Computed values

Within MS-PBEl, ScPt2Ag (P4/mmm, tetragonal) (remark: doubtful) is found to have a N(E) within ~0.2 eV of EF of 0.327 states/eV per atom and a mean Fermi speed of 4.110 10⁵ m/s.
Within r²SCAN+rVV10, lead monoselenide (PbSe) (P6_3mc, hexagonal) (remark: without LO-TO splitting) is found to have a highest Γ-point phonon frequency of 186 cm^-1.
Within optB88-vdW, In2CdF4 (I4/mmm, tetragonal) (remark: without LO-TO splitting) is found to have a highest Γ-point phonon frequency of 351 cm^-1.
ScAgSn (F-43m) was studied in HSE, where its N(E) within ~0.2 eV of EF equals 0.092 states/eV per atom.
RhInSn (Ima2) was studied in GGA-PBEsol, where its volume equals 19.4 Å3/atom.
Y4SbS3 (I4/mmm, tetragonal) was studied in AM05, where its volume equals 22.6 Å3/atom.
ScInS3 (P2_1/m, monoclinic) (uniaxially strained by -0.75% along [010]) was studied in rVV10, where its strain-induced change in total energy equals 0.342 meV per atom and its stress along the uniaxial loading direction (positive for tension) equals -0.584 GPa.
Within RS-DDH+SOC, distrontium silicate (Sr2SiO4) (I4/mmm, tetragonal) is found to have a calculated VBM–CBM gap of 6.81 eV.
Within PET-OMat-S (machine-learned potential), In8PAs7 (R3m, rhombohedral) is found to have an enthalpy of formation of -0.23 eV per atom.
Within GGA-PBEsol, VC (Cmcm) is found to have a N(E) within ~0.2 eV of EF of 0.511 states/eV per atom and a mean Fermi speed of 4.642 10⁵ m/s.
InSbSSe2 (P3m1) was studied in optPBE-vdW, where its min. optical phonon freq. at Γ (imag. as negative) equals 32.66 cm^-1.
W2SiGe (Cmmm) was studied in HSE (remark: doubtful: it includes the strain energy of another functional's geometry), where its enthalpy of formation equals 0.41 eV per atom.